Calculated properties

tetragonal cadmium diphosphide | PBE+D3 | static dielectric constant: 11.5
K2Mo2O7 (potassium dimolybdate) (P-1, No. 2) | DFT (PBEsol) | static dielectric constant: 11.9; vs experiment: static permittivity = 9.8 (ceramic, microwave, cold sintered, 94.1% dense)
wurtzite beryllium oxide | DFT (PBE) | static dielectric constant: 7.3; vs experiment: static permittivity = 6.5 (ceramic, at 1 MHz)
cubic BAs (F-43m) | revPBE | static dielectric constant: 10.0